When C_i in monoclinic hafnium dioxide in P21/c, No. 14 (charge +3, spin 1/2, about C1 symmetry, nucleus: Hf with 7 O at 2.03 to 2.23 Å and 1 C at 2.62 Å, 2.62 Å from the atom with the most spin) is calculated with r²SCAN on HSE06 geometries (remark: this charge is never the stable one; the isotropic part lacks core polarization), the isotropic ¹⁷⁷Hf hyperfine coupling a is 13.4 MHz and the axial ¹⁷⁷Hf hyperfine coupling b (A∥ = a + 2b) is -0.56 MHz.